At the transition-state theory on HSE06-D3(BJ)//r2SCAN+rVV10 level, the etch step (*O)SiF3 + FNO(g) → *ONO + SiF4(g) (FNO breaking the last Si-O back bond; once the site has reacted with 2 HF) on α-cristobalite SiO<sub>2</sub>(101) surface with a coverage of 4.9 F/nm² (in-plane cell area of 1.63 nm²) (remark: r2SCAN+rVV10 missed its lab check on barriers; a lower path may exist) shows a log10 of the rate of crossing the barrier in s⁻¹ (from the gas at 1 Torr, per free site, 25 °C) of -7.4, a log10 of the rate of crossing the barrier in s⁻¹ (from the gas at 1 Torr, per free site, 250 °C) of -4.1, a log10 of the rate of crossing the barrier in s⁻¹ (from the gas at 1 Torr, per free site, 600 °C) of -2.2, a log10 of the rate constant of crossing the barrier in s⁻¹ (from the adsorbed state, 25 °C) of -2.5, a log10 of the rate constant of crossing the barrier in s⁻¹ (from the adsorbed state, 250 °C) of 3.2 and a log10 of the rate constant of crossing the barrier in s⁻¹ (from the adsorbed state, 600 °C) of 6.3. According to transition-state theory on r2SCAN+rVV10, the reaction B(CH3)3(g) → B(CH3)2* + CH3* (dissociative adsorption) at two neighbouring rebonded atoms at a step's foot (bare Si and bare Si) on otherwise hydrogen-terminated Si(001) 2x1 surface with rebonded SB-type steps (surface supercell of 4.73 nm²) (remark: this method missed its lab check on barriers) has a log10 of the rate of crossing the barrier in s⁻¹ (from the gas at 1 Torr, per free site, 400 °C) of 2.6, a log10 of the rate of crossing the barrier in s⁻¹ (from the gas at 1 Torr, per free site, 600 °C) of 2.1, a log10 of the rate of crossing the barrier in s⁻¹ (from the gas at 1 Torr, per free site, 800 °C) of 1.8, a log10 of the rate of crossing the barrier in s⁻¹ (from the gas at 1 Torr, per free site, 1000 °C) of 1.6, a log10 of the rate constant of crossing the barrier in s⁻¹ (from the adsorbed state, 400 °C) of 11.0 and a log10 of the rate constant of crossing the barrier in s⁻¹ (from the adsorbed state, 600 °C) of 11.4.